* MgGeAs2 (magnesium germanium arsenide) in No. 33: DFT (PBEsol) formation energy -0.23 eV per atom
* K2RbSc3S6 in Cm: DFT (PBEsol) formation energy -1.79 eV per atom
* Mg3Cu6AlGa2 in C2/m: PET-OMAD-S (machine-learned potential) formation energy -0.12 eV per atom
* LaCo2Ga2 in No. 139: r²SCAN+rVV10 formation energy -0.33 eV per atom
* Hf3Te2Se in R32: PET-OMat-S (machine-learned potential) formation energy -0.79 eV per atom
* TiTaO4 in I41md: r²SCAN+rVV10 formation energy -3.20 eV per atom
* In2PSb in No. 12: DFT (PBEsol) formation energy -0.01 eV per atom
* BaAg2GaS4 in I-42m: vdW-DF3-opt2 formation energy -0.93 eV per atom
* Rb2InLuS4 in No. 10: DFT (LDA) (remark: doubtful: it includes the strain energy of another functional's geometry) formation energy -1.46 eV per atom
* Mg2Sc2Si2O in No. 139: DFT (r2SCAN) formation energy -1.14 eV per atom
* RbAlBr6 in No. 1: vdW-DF3-opt1 formation energy -1.34 eV per atom
* YNiB2 in No. 38: hybrid DFT (HSE06) formation energy -0.33 eV per atom
* Al4Si4Te3S in No. 6: r²SCAN+rVV10 formation energy -0.39 eV per atom
* CdZn2O3 in P3m1: DFT (r2SCAN) formation energy -1.43 eV per atom
* NaIn2BiI6 in R3: DFT (PBEsol) formation energy -0.75 eV per atom
* In3AlP3As in No. 160: PET-OMAD-S (machine-learned potential) formation energy -0.27 eV per atom
* NaCuS in No. 194: DFT (LDA) formation energy -0.75 eV per atom
* TlCdFCl2 in No. 11: DFT (LDA) (remark: doubtful: it includes the strain energy of another functional's geometry) formation energy -1.45 eV per atom
* Ga4Al3N3Sb4 in R3m: DFT (r2SCAN) formation energy 0.03 eV per atom
* Li3Zn in No. 187: DFT (r2SCAN) formation energy -0.02 eV per atom
* Sn2As2STe4 in No. 164: LAK (remark: doubtful: it includes the strain energy of another functional's geometry) formation energy 0.00 eV per atom
* Ba4AsP11 in P1: DFT (r2SCAN) formation energy -0.82 eV per atom
* SrMo2Si2C in No. 123: DFT (r2SCAN) formation energy -0.33 eV per atom
* Ga2Al2TeS3Se2 in No. 1: DFT (r2SCAN) formation energy -0.86 eV per atom